{"formula": "tetragonal Cd2HgSSe2", "sg": "I-4m2", "xc": "SCAN", "remark": "doubtful: it includes the strain energy of another functional's geometry", "formation energy [eV per atom]": -0.5}
{"formula": "monoclinic ordered Sc0.1Ga0.1Al0.8N", "sg": "Cm", "xc": "r2SCAN meta-GGA", "formation energy [eV per atom]": -1.6}
{"formula": "trigonal VSiGe", "sg": "P3112", "xc": "PET-OMat-S (machine-learned potential)", "formation energy [eV per atom]": -0.3}
{"formula": "tetragonal ordered TiTa0.5Nb0.5Mo6", "sg": "I4/mmm", "xc": "PET-MAD-S 1.6 (machine-learned potential)", "formation energy [eV per atom]": -0.1}
{"formula": "monoclinic Cd2Ge2PBi3", "sg": "C2", "xc": "r2SCAN meta-GGA", "remark": "doubtful: it includes the strain energy of another functional's geometry", "formation energy [eV per atom]": 0.1}
{"formula": "Zn2CuAg12", "sg": "Immm", "xc": "MACE-MPA-0 (machine-learned potential)", "formation energy [eV per atom]": 0.0}
{"formula": "PdTl2Cl6", "sg": "Fm-3m", "xc": "HSE06 hybrid DFT", "formation energy [eV per atom]": -0.8}
{"formula": "tetragonal Ba2Sr2Zn", "sg": "I4/mmm", "xc": "HSE06 hybrid DFT", "remark": "doubtful: it includes the strain energy of another functional's geometry", "formation energy [eV per atom]": -0.1}
{"formula": "rhombohedral Al4NP3", "sg": "R3m", "xc": "MACE-MPA-0+D3(BJ) (machine-learned potential)", "formation energy [eV per atom]": -0.6}
{"formula": "cubic magnesium germanide", "xc": "DFT (PBEsol)", "formation energy [eV per atom]": -0.3, "experiment": "formation enthalpy = -115.2 kJ/mol, or -0.398 eV/atom (cubic, 298 K)"}
{"formula": "BaSr3Si8", "sg": "P-3m1", "xc": "DFT-LDA", "formation energy [eV per atom]": -0.5}
{"formula": "cubic ordered CoAl0.75Ga1.25", "sg": "P-43m", "xc": "HSE06 hybrid DFT", "remark": "doubtful: it includes the strain energy of another functional's geometry", "formation energy [eV per atom]": 0.0}
{"formula": "tetragonal Sc4AgZn", "sg": "P4/mmm", "xc": "HSE06 hybrid DFT", "remark": "doubtful: it includes the strain energy of another functional's geometry", "formation energy [eV per atom]": -0.2}
{"formula": "SrNi4P2", "sg": "P42/mnm", "xc": "r2SCAN+rVV10", "formation energy [eV per atom]": -0.6}
{"formula": "monoclinic ordered Hf2.5Zr1.5PtCu", "sg": "Cm", "xc": "r2SCAN meta-GGA", "formation energy [eV per atom]": -0.5}
{"formula": "1T-NbTe2", "sg": "P-3m1", "case": "sheet, 1 layer", "xc": "PET-OMAD-S (machine-learned potential)", "remark": "doubtful: it includes the strain energy of another functional's geometry", "formation energy [eV per atom]": -0.4}